Computed values

A sheet of AgSO3F (space group C2/m) (2 layers) was studied in DFT (LDA), where its E_vac − E_CBM equals 5.09 eV.

Within DFT-PBE, an ultrathin sheet of Sb2SeTe2 (biaxial strain ε_∥ = +0.75%) (remark: doubtful) is found to have an E_vac − E_CBM of 4.69 eV.

Within DFT-PBE, the (100) surface plane of titanium orthosilicate (TiSiO4) (space group Pmn2_1) (5.7-Å-thick slab) is found to have an E_vac − E_CBM of 4.48 eV.

a tetragonal silver gallium disulfide(110) slab (6.0-Å-thick slab) was studied in PBE+D3(BJ), where its E_vac − E_CBM equals 4.14 eV.

Within PBE+D3(BJ), an ultrathin sheet of ordered W0.5Mo0.5S2 (space group Cm) (1 monolayer) is found to have an E_vac − E_CBM of 3.96 eV.

Within DFT-PBEsol, a SnSi2Ge3(010) slab (space group Imm2) (H-terminated 6.1 Å slab) is found to have an E_vac − E_CBM of 3.37 eV.

The (001) surface of Rb2CaH4 (space group I4/mmm) (14.6 Å film) was studied in DFT-PBEsol, where its E_vac − E_CBM equals 1.01 eV.

a rock-salt baria(001) slab (space group Fm-3m) (14.0-Å-thick slab) was studied in DFT-PBEsol, where its E_vac − E_CBM equals 1.18 eV. In experiments on BaO (Fm-3m), the electron affinity is 1.3 eV.

An ultrathin sheet of ordered Bi2S0.5Se0.5Te2 (space group C2/m) (2-layer slab) was studied in PBE+D3(BJ), where its E_vac − E_CBM equals 4.56 eV.

a monoclinic hafnium(IV) oxide(001) slab (space group P2_1/c) (10.5-Å-thick slab) was studied in DFT-PBE, where its E_vac − E_CBM equals 2.82 eV. As measured, HfO2 (phase not stated) has an electron affinity of 2.5 eV.

The (100) surface plane of gallium(III) phosphate (GaPO4) (space group I-4) (9.9-Å-thick slab) was studied in DFT-HSE06, where its E_vac − E_CBM equals 4.65 eV.

an ordered CdS0.2Te0.8(11-20) slab (space group R3m) (4.5-Å-thick slab) was studied in PBE+D3, where its E_vac − E_CBM equals 3.05 eV.

Within DFT-PBEsol, an ultrathin sheet of cadmium dibromide (CdBr2) is found to have an E_vac − E_CBM of 3.86 eV.

The (11-20) surface of CuPt-ordered In2AsSb (space group R3m) (8.9 Å film) was studied in DFT-PBEsol, where its E_vac − E_CBM equals 4.02 eV.

Within optB88-vdW, a sheet of WMoSe4 (space group Pmma) (4 layers) is found to have an E_vac − E_CBM of 4.07 eV.

Within RPBE, an ordered HgSe0.5Te0.5(11-20) slab (space group R3m) (6.9-Å-thick slab) is found to have an E_vac − E_CBM of 4.14 eV.